Computed values

According to r2SCAN+U, KNiMnF6 (Imma) has a maximum local magnetic moment of 3.30 μB, a μ_0M_s of 0.00 T and an energy of the lowest non-ferromagnetic order relative to the ferromagnetic state of -8.7 meV per magnetic atom.

At the DFT-HSE06 level, SrLaTcN4 (P21/c) shows a calculated E_gap of 2.7 eV.

According to r2SCAN+U+rVV10 fit to orders, Cr4F12K3 (R-3) (transition: Curie) has a mean-field TC from exchange constants fitted to the energies of magnetic configurations of 291 K, a Curie-Weiss temperature from energy mapping of 249 K, a spin-wave bandwidth from exchange constants fitted to magnetic orderings of 108 meV and a spin wave stiffness coefficient from exchange constants fitted to spin configurations of 83 meV Å².

At the r2SCAN+rVV10 level, RbMn3ScTe5 (P21) shows a current spin polarization along the optimal direction of 0.0 %, a maximum altermagnetic spin splitting of 0.00 eV, an average altermagnetic spin splitting of 0.000 eV and an E(lowest non-altermagnetic order) − E(lowest altermagnetic order) of -11.5 meV per magnetic atom.

At the DFT-PBE level, Be3CuFe2 (P6_3/mmc) shows a maximum local magnetic moment of 2.17 μB, a μ_0M_s of 0.84 T, an abs(P(EF)) of 11 % and an energy of the lowest non-ferromagnetic order relative to the ferromagnetic state of 101 meV per magnetic atom.

At the DFT-r2SCAN level, As2ScZr (P4/mmm) shows a bulk modulus B of 110 GPa.

According to r2SCAN+D4, GeSiH6Br2 (P-1) has a formation enthalpy of -0.2 eV/atom.

According to r2SCAN+rVV10, Mg2PoTe (Pna2_1) has a magnetization M of 0.0 μB/atom.

At the r2SCAN+D4 level, hexagonal Ge2Sb2Te5 shows a volume per atom of 31 Å3/atom.

Experiment gives GeO2 (phase not stated) a formation enthalpy of -2.004 eV/atom (298 K). At the DFT-PBE level, α-cristobalite GeO2 (P41212) shows a formation enthalpy of -1.6 eV/atom.

At the DFT-r2SCAN level, O11Pa2W2 (Cmm2) shows a volume per atom of 23 Å3/atom.

According to DFT-PBE, Nb9Os3Ru4 (Pm-3m) has a magnetization M of 0.0 μB/atom.

At the DFT (LDA) level, HgPdF6 (R-3m) shows a density of 7.60 g/cc.

At the DFT-r2SCAN level, Mg2PPd (F-43m) shows a volume per atom of 16 Å3/atom.

At the DFT-r2SCAN level, Co8Ge3Si3Ti6 (P3m1) shows a calculated E_gap of 0.5 eV.

At the RPBE against the same mixture level, FeH7LiMg (Pmn2_1) (compare: mixture) shows a RPBE formation energy with respect to the mixture of competing phases of 57 meV/atom.